Calculations on BiInLa2 (space group Cmcm) with r2SCAN+rVV10 yield a Fermi-level DOS including spin-orbit effects of 0.43 per eV per atom.

Calculations on GaGe5HfMn6 (space group P6mm) with r2SCAN meta-GGA yield a Fermi-level DOS including spin-orbit effects of 0.31 per eV per atom.

Calculations on NiPd6Pt2 (space group C2/m) with r2SCAN meta-GGA yield a Fermi-level DOS including spin-orbit effects of 1.12 per eV per atom.

Calculations on Co2IrMo (space group Cmcm) with r2SCAN meta-GGA yield a Fermi-level DOS including spin-orbit effects of 0.50 per eV per atom.

With r2SCAN meta-GGA, we obtain for FeNiPt2 (space group Pmmm) a Fermi-level DOS including spin-orbit effects of 0.79 per eV per atom and a spin-orbit-corrected cohesive energy E_coh of 5.12 eV per atom.

Calculations on Ru2TaZr (space group P4/mmm) with r2SCAN meta-GGA yield a Fermi-level DOS including spin-orbit effects of 0.76 per eV per atom and a spin-orbit-corrected cohesive energy E_coh of 6.85 eV per atom.

With r2SCAN meta-GGA, we obtain for Y3RhAu (space group P-1) a Fermi-level DOS including spin-orbit effects of 0.69 per eV per atom.

With r2SCAN meta-GGA, we obtain for CaIr2Zr2 (space group I4/mmm) a Fermi-level DOS including spin-orbit effects of 0.65 per eV per atom and a spin-orbit-corrected cohesive energy E_coh of 5.98 eV per atom.

With r2SCAN meta-GGA, we obtain for AlCu2InPt2Zr2 (space group P-4m2) a Fermi-level DOS including spin-orbit effects of 0.36 per eV per atom.

Calculations on ZnGa3Sb4 (space group I-42m) with r2SCAN+rVV10 yield a Fermi-level DOS including spin-orbit effects of 0.30 per eV per atom.

With r2SCAN meta-GGA, we obtain for Ta3Mo2Pd (space group P4/mmm) a Fermi-level DOS including spin-orbit effects of 0.68 per eV per atom.

With r2SCAN meta-GGA, we obtain for Co2La3Sn7 (space group Cmmm) a Fermi-level DOS including spin-orbit effects of 0.59 per eV per atom.

With r2SCAN+U, we obtain for Cu3Mn3O16Te2 (space group Cm) a Fermi-level DOS including spin-orbit effects of 0.13 per eV per atom.

With r2SCAN meta-GGA, we obtain for Au4Ga2ScTi (space group P4/mmm) a Fermi-level DOS including spin-orbit effects of 0.31 per eV per atom.

Calculations on scandium monotelluride (ScTe) (space group Fm-3m) with r2SCAN+rVV10 yield a Fermi-level DOS including spin-orbit effects of 0.73 per eV per atom.

With r2SCAN meta-GGA, we obtain for Au2Zn3Zr (space group P6/mmm) a Fermi-level DOS including spin-orbit effects of 0.33 per eV per atom.